First-principles data

Within r2SCAN, beryllium incorporated on the tantalum sublattice (BeTa) in ferroelectric LiTaO3 (space group R3c) (remark: this charge state isn't settled) is found to have a m_loc(Be), q = +2, PAW-sphere projection of 0.00 μB and a m_loc(Be), q = 0, PAW-sphere projection of -0.01 μB.